DFT results

MgAg8Sn2 in P-1, neutral C interstitial, 33-atom cell, from the pure elements | DFT-r2SCAN | E_form: 3.5 eV
Zr2Ti2VN5 in I4mm, neutral N vacancy (next to 2 Ti and 4 Zr), 50-atom cell, from the pure elements | r2SCAN+D3(BJ)-ATM | E_form: 3.1 eV
ScZrSi in P4/nmm, neutral Si vacancy, 24-atom cell, from the pure elements | vdW-DF2 (remark: doubtful: it includes the strain energy of another functional's geometry) | E_form: 2.8 eV
trigonal NbTaMgBa3O9 in P3m1, neutral native barium interstitial, 30 atoms per supercell, pure elements as reference | AM05 (remark: doubtful: it includes the strain energy of another functional's geometry) | E_form: 7.2 eV
VAu in P4/nmm, neutral C interstitial, 32-atom cell, from the pure elements | r2SCAN+D3(BJ) (remark: doubtful: it includes the strain energy of another functional's geometry) | E_form: 2.9 eV
trigonal W3NbS6Se2 in P3m1, neutral tungsten monovacancy (site 3 of 3), 48 atoms per supercell, pure elements as reference | MACE-MPA-0 (machine-learned potential) (remark: doubtful: it includes the strain energy of another functional's geometry) | E_form: 3.5 eV
Ba3Mg2Al7 in C2/m, neutral H interstitial, 36-atom cell, from the pure elements | MACE-MPA-0 (machine-learned potential) | E_form: -0.1 eV
orthorhombic Pb4S3Se in Pmmm, neutral antisite sulfur on the selenium sublattice, 32 atoms per supercell, pure elements as reference | rVV10 | E_form: -0.3 eV
tetragonal BaPd4SnP2 (barium palladium tin phosphide) in P4/mmm, neutral antisite phosphorus on the palladium sublattice, 32 atoms per supercell, pure elements as reference | DFT-r2SCAN | E_form: 0.9 eV
cubic RhPtGe (rhodium platinum germanide) in F-43m, neutral platinum monovacancy, 24 atoms per supercell, pure elements as reference | PET-OMat-S (machine-learned potential) | E_form: 1.6 eV
orthorhombic GaIn4As4Sb in Imm2, neutral antisite gallium on the indium sublattice (site 1 of 4), 30 atoms per supercell, pure elements as reference | r2SCAN+D4 (remark: doubtful: it includes the strain energy of another functional's geometry) | E_form: 0.0 eV
In3Al4As4Sb3 in Cm, neutral In-on-Sb antisite (site 1 of 3), 42-atom cell, from the pure elements | optB86b-vdW (remark: doubtful: it includes the strain energy of another functional's geometry) | E_form: 1.9 eV
orthorhombic intermetallic Rb2CdSn in Cmcm, neutral tin monovacancy, 32 atoms per supercell, pure elements as reference | r2SCAN+D3(BJ) (remark: doubtful: it includes the strain energy of another functional's geometry) | E_form: 2.0 eV
tetragonal intermetallic Hf5Co4Pd in P4/mmm, neutral antisite palladium on the hafnium sublattice (site 1 of 3), 40 atoms per supercell, pure elements as reference | DFT-r2SCAN | E_form: 1.2 eV
monoclinic SnGe3Si2N8 in C2/m, neutral antisite silicon on the germanium sublattice (6-fold site), 28 atoms per supercell, pure elements as reference | PBEsol+D3(BJ) (remark: doubtful: it includes the strain energy of another functional's geometry) | E_form: -2.4 eV
rhombohedral Ta2RuNiSi2 (tantalum ruthenium nickel silicide) in R3m, neutral ruthenium monovacancy, 24 atoms per supercell, pure elements as reference | DFT (LDA) (remark: doubtful: it includes the strain energy of another functional's geometry) | E_form: 3.0 eV
monoclinic Al2In2AsSb3 in Pm, neutral antimony monovacancy (site 2 of 3), 32 atoms per supercell, pure elements as reference | DFT (LDA) (remark: doubtful: it includes the strain energy of another functional's geometry) | E_form: 2.3 eV
Zr3In in P63/mmc, neutral Zr-on-In antisite (site 1 of 2), 32-atom cell, Zr-rich | optPBE-vdW (remark: doubtful: it includes the strain energy of another functional's geometry) | E_form: 0.4 eV
triclinic PbSnS2 (lead tin sulfide) in P-1, neutral tin monovacancy, 32 atoms per supercell, pure elements as reference | DFT (LDA) (remark: doubtful: it includes the strain energy of another functional's geometry) | E_form: 1.3 eV
HfTa2VC3 in R3m, neutral Hf-on-V antisite, 28-atom cell, from the pure elements | DFT-HSE06 (remark: doubtful: it includes the strain energy of another functional's geometry) | E_form: -0.6 eV
tetragonal NaMg2AlS4 (sodium magnesium aluminum sulfide) in I-42m, neutral antisite magnesium on the sodium sublattice, 64 atoms per supercell, pure elements as reference | DFT-HSE06 (remark: doubtful: it includes the strain energy of another functional's geometry) | E_form: 1.9 eV
In5Al2As4Sb3 in Cm, neutral Sb vacancy (next to 1 Al and 3 In), 28-atom cell, from the pure elements | DFT-PBEsol (remark: doubtful: it relaxed to a cell whose proportions differ from the given one's by over 8%) | E_form: 2.3 eV
monoclinic La8P4S3 in C2/m, neutral lanthanum monovacancy (next to 3 P and 3 S), 30 atoms per supercell, pure elements as reference | DFT-HSE06 (remark: doubtful: it includes the strain energy of another functional's geometry) | E_form: 4.3 eV
tetragonal intermetallic BaCaLa2Rh in P4/mmm, neutral barium monovacancy, 30 atoms per supercell, pure elements as reference | DFT-HSE06 (remark: doubtful: it includes the strain energy of another functional's geometry) | E_form: 1.1 eV
tetragonal intermetallic Pd12AgSn3 in P4/mmm, neutral boron in an interstitial position, 32 atoms per supercell, pure elements as reference | optB88-vdW (remark: doubtful: it includes the strain energy of another functional's geometry) | E_form: 0.0 eV
rhombohedral Na2SrPbCl6 (sodium strontium lead chloride) in R3, neutral antisite sodium on the strontium sublattice, 40 atoms per supercell, pure elements as reference | r2SCAN+rVV10 (remark: doubtful: it includes the strain energy of another functional's geometry) | E_form: 4.9 eV
monoclinic Sn2Ge3SeTe4 in Cm, neutral antisite germanium on the tellurium sublattice (site 4 of 4), 30 atoms per supercell, pure elements as reference | r2SCAN+rVV10 (remark: doubtful) | E_form: 1.5 eV
monoclinic intermetallic Fe2Co5Ni5 in C2/m, neutral antisite iron on the nickel sublattice (next to 5 Co, 3 Fe and 4 Ni), 36 atoms per supercell, pure elements as reference | MACE-MPA-0 (machine-learned potential) | E_form: 0.2 eV
MgLaPd2Zn in I-4m2, neutral Zn-on-Pd antisite, 25-atom cell, from the pure elements | rev-vdW-DF2 (remark: doubtful: it includes the strain energy of another functional's geometry) | E_form: 1.0 eV
monoclinic TlWOBr4 in C2/m, neutral bromine monovacancy (site 1 of 2), 28 atoms per supercell, pure elements as reference | DFT-r2SCAN (remark: doubtful: it includes the strain energy of another functional's geometry) | E_form: 2.3 eV
MgNbPt2 in P4/mmm, neutral Nb-on-Mg antisite, 32-atom cell, from the pure elements | DFT-HSE06 (remark: doubtful: it includes the strain energy of another functional's geometry) | E_form: 1.7 eV
tetragonal CaLaSe2 (calcium lanthanum selenide) in I4_1/amd, neutral antisite lanthanum on the calcium sublattice, 32 atoms per supercell, pure elements as reference | DFT-HSE06 (remark: doubtful: it includes the strain energy of another functional's geometry) | E_form: -0.2 eV